formula  symmetry  system  theory  mean in-plane stress, positive in tension [GPa]
PrNi5  P6/mmm  +2.4% biaxial strain in the (0001) plane  DFT (PBEsol)  4.689
rhombohedral MgCoNi$_{3}$O$_{8}$  R-3m, no. 166  biaxially strained by +3% in the (11-20) plane  HSE06 hybrid DFT  6.229
cubic CoRu$_{2}$Sb  Fm-3m, no. 225  biaxially strained by +2% in the (111) plane  r²SCAN+rVV10  7.809
tetragonal HfSiSe  P4/nmm, no. 129  biaxially strained by +2% in the (100) plane  DFT-LDA  4.337